Compound & Symmetry & Functional & Remark & Magnetization M [μ_B/atom] \\
\hline
Mo$_2$OsIrN & Pmma & r²SCAN & - & 0.0 \\
TiTaSi$_2$ & P2$_1$/m & PBEsol & - & 0.0 \\
Y7Cu16ZnO32 & P1 & HSE06 & the magnetic order is undecided & 0.1 \\
Cu2AlO2 & P-3m1 & r²SCAN & - & 0.0 \\
Zr$_2$Ta$_3$Hg$_2$C$_4$ & P$\bar{3}$m1 & r²SCAN & - & 0.0 \\
LiTi3O4 & Amm2 & r²SCAN & - & 0.0 \\
Mn2Fe6AuN9 & R-3m & r²SCAN & - & 0.0 \\
TaVO$_5$ & C2/c & r²SCAN+U+rVV10 & - & 0.0 \\
Ca$_3$CuGa$_2$P$_3$S & R3m & r²SCAN & - & 0.0 \\
RbBaTaNb4O9 & P4mm & r²SCAN & - & 0.0 \\
CaPtGe$_2$Te$_6$ & R$\bar{3}$m & r²SCAN & - & 0.0 \\
La$_8$Ga$_{16}$O$_{35}$Se & Cm & r²SCANh & - & 0.0 \\
Ra$_4$CuAsS$_3$ & P4/nmm & r²SCAN & - & 0.0 \\
Pt$_5$Cd$_3$ & Cmmm & r²SCAN & - & 0.0 \\
Co9Ti3Si16B2O50 & P-1 & r²SCAN+U+rVV10 & the magnetic order is undecided & 0.3 \\
LaPt6 & R-3m & r²SCAN+rVV10 & - & 0.0 \\